With HSE06 (partly with r²SCAN force constants) + T-matrix and Boltzmann transport, we obtain for phosphorus substituting for oxygen (P_O) in bixbyite In₂O₃ (charge state +3, P relaxed off-center, resembling an interstitial–vacancy pair, free-carrier scattering neglected) (remark: the same calculation in r2SCAN missed its lab check on dopants that give free carriers; the defect's scattering is probably a little low) a phononic thermal conductivity at room temperature with 1 × 10¹⁷ defects per cubic centimeter of 12.7 W/(m K), a lattice component of the thermal conductivity at room temperature with 1 × 10¹⁸ defects per cm³ of 12.6 W/(m K), a κ_ph (T = 300 K, n_def = 1 × 10¹⁹ cm⁻³) of 11.5 W/(m K) and a phonon thermal conductivity at room temperature and a defect density of 1 × 10²⁰ cm⁻³ of 7.69 W/(m K). Calculations on hafnium substituting for aluminum (Hf_Al) in alpha-Al₂O₃ (defect charge -1, conc. 1E20 cm-3, w/o free-carrier scattering, directional avg.) with r²SCAN + T-matrix and Boltzmann transport (remark: this method missed its lab check on dopants that give free carriers; the defect's scattering is probably a little low; may not be converged in the phonon mesh) yield a lattice thermal conductivity κ_L at room temperature for a boundary mean free path of 20 nm of 9.92 W/(m K), a lattice thermal conductivity κ_L at room temperature for a boundary mean free path of 100 nm of 14.3 W/(m K) and a lattice thermal conductivity κ_L at room temperature for a boundary mean free path of 1000 nm of 19.4 W/(m K). Calculations on chlorine substituting for arsenic (Cl_As) in zinc-blende BAs (1E20 defects/cc, defect charge +2, free-carrier scattering off) with HSE06 (partly with r²SCAN force constants) + T-matrix and Boltzmann transport (remark: the same calculation in r2SCAN missed its lab check on dopants that give free carriers; from a small supercell, whose images affect the defect strongly; rough, as an atom is too loosely held to be harmonic) yield a κ_lat at room temperature with the defects modeled as pure mass disorder of 299 W/(m K) and a LTC at room temperature with the defect modelled solely by changes in interatomic force constants of 99.6 W/(m K). With PBEsol (partly with r²SCAN force constants) + T-matrix and Boltzmann transport, we obtain for Pd on C's site in 4H-SiC in P63mc (4H polytype, hexagonal (h) C site, neutral, 1e20 defects/cm³) (remark: the same calculation in r2SCAN missed its lab check; from a small supercell, whose images affect the defect strongly) an in-plane (⊥ c) lattice thermal conductivity at room temperature of 128 W/(m K) and a lattice thermal conductivity along the c axis at room temperature of 116 W/(m K). Calculations on the boron interstitial (Bᵢ) in wurtzite BeO in P6₃mc (defect charge +3, conc. 1E20 cm-3, w/o free-carrier scattering, directional avg.) with HSE06 (partly with r²SCAN force constants) + T-matrix and Boltzmann transport (remark: the same calculation in r2SCAN missed its lab check on dopants that give free carriers; the defect's scattering is probably a little low) yield a κ_L (300 K, massless defect, IFC perturbation only) of 159 W/(m K). With HSE06 (partly with r²SCAN force constants) + T-matrix and Boltzmann transport, we obtain for Si on Te's site in ZnTe in F-43m (charge -2, no free-carrier scattering, 1e20 defects/cm³) (remark: the same calculation in r2SCAN missed its lab check on dopants that give free carriers; the defect's scattering is probably a little low; the change in the bonds probably reaches beyond the atoms calculated) a lattice thermal conductivity κ_L at room temperature for a boundary mean free path of 20 nm of 2.43 W/(m K), a lattice thermal conductivity κ_L at room temperature for a boundary mean free path of 100 nm of 4.84 W/(m K) and a lattice thermal conductivity κ_L at room temperature for a boundary mean free path of 1000 nm of 9.55 W/(m K). With PBEsol (partly with r²SCAN force constants) + T-matrix and Boltzmann transport, we obtain for the nitrogen interstitial (Nᵢ) in β-Ga₂O₃ (neutral spin-1/2 defects at 1×10²⁰ cm⁻³, direction-averaged) (remark: the same calculation in r2SCAN missed its lab check; leaves out scattering by the defect's spin or reorientation) a κ_L (300 K, massless defect, IFC perturbation only) of 15.1 W/(m K). With HSE06 (partly with r²SCAN force constants) + T-matrix and Boltzmann transport, we obtain for Mn on Hf's site in monoclinic HfO2 in P21/c (charge -2, 5 unpaired electrons, no free-carrier scattering, averaged over directions) (remark: the same calculation in r2SCAN missed its lab check on dopants that give free carriers; the defect's scattering is probably a little low; leaves out scattering by the defect's spin or reorientation; the host's anharmonic force constants fit less well than usual) a phononic thermal conductivity at room temperature with 1 × 10¹⁷ defects per cubic centimeter of 13.1 W/(m K), a lattice component of the thermal conductivity at room temperature with 1 × 10¹⁸ defects per cm³ of 13.0 W/(m K), a κ_ph (T = 300 K, n_def = 1 × 10¹⁹ cm⁻³) of 12.9 W/(m K), a phonon thermal conductivity at room temperature and a defect density of 1 × 10²⁰ cm⁻³ of 11.5 W/(m K) and a k_L (300 K, defect conc. 1e21 cm⁻³) of 6.84 W/(m K). With HSE06 (partly with r²SCAN force constants) + T-matrix and Boltzmann transport, we obtain for hydrogen substituting for phosphorus (H_P) in cubic BP (1×10²⁰ cm⁻³ defects in the +2 charge state, H displaced from the lattice site on relaxation, without phonon–carrier scattering) (remark: the same calculation in r2SCAN missed its lab check on dopants that give free carriers; from a small supercell, whose images affect the defect strongly) a lattice thermal conductivity κ_L at room temperature for a boundary mean free path of 20 nm of 23.0 W/(m K), a lattice thermal conductivity κ_L at room temperature for a boundary mean free path of 100 nm of 44.6 W/(m K) and a lattice thermal conductivity κ_L at room temperature for a boundary mean free path of 1000 nm of 75.5 W/(m K). Calculations on the zinc interstitial (Znᵢ) in β-Si₃N₄ (neutral defects, 1 × 10²⁰ cm⁻³, directionally averaged) with r²SCAN + T-matrix and Boltzmann transport (remark: this method missed its lab check; this method makes the pure crystal's conductivity far too high; rough, as an atom is too loosely held to be harmonic) yield a κ_L (300 K, massless defect, IFC perturbation only) of 128 W/(m K). Calculations on the carbon interstitial (Cᵢ) in rock-salt MgO (1E20 defects/cc, defect charge +4, free-carrier scattering off) with r²SCAN + T-matrix and Boltzmann transport (remark: this method missed its lab check on dopants that give free carriers; the defect's scattering is probably a little low) yield a κ_L (300 K, massless defect, IFC perturbation only) of 33.1 W/(m K). Calculations on silicon substituting for gallium (Si_Ga) in ZnInGaO₄ in R3m (ordered approximant, net defect charge +1 e, 1×10²⁶ defects/m³, e-ph scattering omitted) with HSE06 (partly with r²SCAN force constants) + T-matrix and Boltzmann transport (remark: the same calculation in r2SCAN missed its lab check on dopants that give free carriers; the defect's scattering is probably a little low; the real, disordered material conducts heat much less well) yield a lattice thermal conductivity along the c axis at room temperature of 17.2 W/(m K). Calculations on the sodium interstitial (Naᵢ) in wurtzite ZnO (defect charge +1, conc. 1E20 cm-3, w/o free-carrier scattering, directional avg.) with r²SCAN + T-matrix and Boltzmann transport (remark: this method missed its lab check on dopants that give free carriers; the defect's scattering is probably a little low) yield a κ_L (300 K, massless defect, IFC perturbation only) of 33.8 W/(m K). Calculations on a bismuth substitutional (Bi_C) in C in Fd3̄m (neutral charge state with 1 unpaired electron) with r²SCAN + T-matrix and Boltzmann transport (remark: this method missed its lab check; leaves out scattering by the defect's spin or reorientation) yield a phononic thermal conductivity at room temperature with 1 × 10¹⁷ defects per cubic centimeter of 2300 W/(m K), a lattice component of the thermal conductivity at room temperature with 1 × 10¹⁸ defects per cm³ of 2090 W/(m K), a κ_ph (T = 300 K, n_def = 1 × 10¹⁹ cm⁻³) of 1320 W/(m K) and a phonon thermal conductivity at room temperature and a defect density of 1 × 10²⁰ cm⁻³ of 352 W/(m K). Calculations on Si on Al's site in AlSb in F-43m (charge -1, Si relaxed off the site, like an interstitial beside a vacancy, no free-carrier scattering, 1e20 defects/cm³) with PBEsol (partly with r²SCAN force constants) + T-matrix and Boltzmann transport (remark: the same calculation in r2SCAN missed its lab check on dopants that give free carriers; from a small supercell, whose images affect the defect strongly) yield a κ_lat at room temperature with the defects modeled as pure mass disorder of 40.7 W/(m K). With HSE06 (partly with r²SCAN force constants) + T-matrix and Boltzmann transport, we obtain for As on O's site in rutile SnO2 in P42/mnm (charge +3, As relaxed off the site, like an interstitial beside a vacancy, no free-carrier scattering, averaged over directions) (remark: the same calculation in r2SCAN missed its lab check on dopants that give free carriers; the defect's scattering is probably a little low) a phononic thermal conductivity at room temperature with 1 × 10¹⁷ defects per cubic centimeter of 47.6 W/(m K), a lattice component of the thermal conductivity at room temperature with 1 × 10¹⁸ defects per cm³ of 46.8 W/(m K), a κ_ph (T = 300 K, n_def = 1 × 10¹⁹ cm⁻³) of 40.4 W/(m K), a phonon thermal conductivity at room temperature and a defect density of 1 × 10²⁰ cm⁻³ of 22.0 W/(m K) and a k_L (300 K, defect conc. 1e21 cm⁻³) of 7.89 W/(m K).